Compound	Space group	System	Functional	Remark	Result
Ti4In2Sn5Ge	Cm	-	HSE	-	mean density of states in a window of roughly ±0.4 eV centred on E_F 0.340 states/eV per atom
V3Mo3Sn2	R-3	-	r²SCAN	-	mean density of states in a window of roughly ±0.4 eV centred on E_F 0.546 states/eV per atom
Zr5Sb4	P6_3/mcm	ε_biax = -2% in the (11-20) plane	rSCAN	-	mean density of states in a window of roughly ±0.4 eV centred on E_F 0.556 states/eV per atom
Mg2Pt4AlGa3	C2/c	-	BEEF-vdW	-	mean density of states in a window of roughly ±0.4 eV centred on E_F 0.350 states/eV per atom
PtSiGe	Imma	-	r²SCAN	-	mean density of states in a window of roughly ±0.4 eV centred on E_F 0.290 states/eV per atom; energy relative to the P4/nmm ordering 17.85 meV/atom
CaLaLiIn	F-43m	-	OFR2	-	mean density of states in a window of roughly ±0.4 eV centred on E_F 0.644 states/eV per atom
Ga2AlN2Sb	P6_3mc	at 1.5 GPa	r2SCAN+rVV10	doubtful	mean density of states in a window of roughly ±0.4 eV centred on E_F 0.177 states/eV per atom
Cu8GaGe2	Immm	in the unit cell of Ni8GaGe2	GGA-PBEsol	-	mean density of states in a window of roughly ±0.4 eV centred on E_F 0.258 states/eV per atom